compound  case  functional  remark  energy referenced to the wurtzite polymorph [meV per formula unit]
zinc blende ZnO  stress-free  RPA@r2SCAN on r2SCAN+rVV10 geometries  not checked against measurements  25.6
layered hexagonal (held flat) ZnO with uncompensated vacancies on 2.08% of the O sites  stress-free, Zn48O47 cell  r2SCAN+rVV10  not checked against measurements  110.8
Ca-Zr codoped zincblende GaN with 4.17% and 4.17% of the cations replaced, respectively  stress-free, one quasi-random Ga44Ca2Zr2N48 cell  LDA  not checked against measurements  30.8
rs-Al$_{0.83}$Sc$_{0.17}$N with 16.7 cation% Y  stress-free, one quasi-random Al32Sc8Y8N48 cell  r²SCAN  the same calculation in r2SCAN+rVV10 missed its lab check  249.5
layered hexagonal (held flat) AlN with B on 25% of the cation sites, with the dopants filling adjacent basal planes in turn  stress-free, Al36B12N48 cell  r²SCAN  not checked against measurements  565.5
zinc and tantalum co-doped AlN, rocksalt phase, at 33.3% and 16.7% of the cation sites, respectively  stress-free, one quasi-random Al24Zn16Ta8N48 cell  GGA-PBEsol  the same calculation in r2SCAN+rVV10 missed its lab check  212.4
rock salt AlN with Ca on 8.33% of the cation sites and Ti on 8.33% of the cation sites  stress-free, one quasi-random Al40Ca4Ti4N48 cell  GGA-PBEsol  the same calculation in r2SCAN+rVV10 missed its lab check  163.5
h-BN-like AlN with 25% Gd substitution on the cation sublattice, layers constrained to be planar  stress-free, one quasi-random Al36Gd12N48 cell  HSE06 on r2SCAN+rVV10 geometries  not checked against measurements  272.7
ZB AlN containing 8.33% indium (cation basis)  stress-free, one quasi-random Al44In4N48 cell  r²SCAN  not checked against measurements  40.7
ZB GaN containing 16.7% scandium (cation basis)  stress-free, one quasi-random Ga40Sc8N48 cell  r2SCAN+rVV10  not checked against measurements  17.6
O-doped zinc-blende Al$_{0.67}$Sc$_{0.33}$N with 12.5% anion substitution and compensating cation vacancies on 4.17% of cation sites  stress-free, one quasi-random Al30Sc16N42O6 cell  GGA-PBEsol  not checked against measurements  106.6
ZB GaN containing 33.3% yttrium (cation basis)  stress-free, one quasi-random Ga32Y16N48 cell  GGA-PBEsol  not checked against measurements  67.5